O vacancy near the interface of SiO$_{2}$ on polar 4H-SiC surfaces, 2.5 Å into the amorphous SiO2 from interface 2, the C face, (000-1), of 4H-SiC against SiO2, at a site bonded to 2 Si by TASK (remark: one site in one model; the same calculation in HSE06 missed its lab check) => transition level above valence band of 4H-SiC (+2/0) 0.04 eV
C DB backed by three Si atoms near the 4H-SiC(0001)/Al$_{2}$O$_{3}$ interface, 1.0 Å into the 4H-SiC from interface 2, the C face, (000-1), of 4H-SiC against Al2O3 by HISS (remark: one site in one model; the same calculation in HSE06 failed its lab check) => transition level above valence band of 4H-SiC (0/-1) 1.82 eV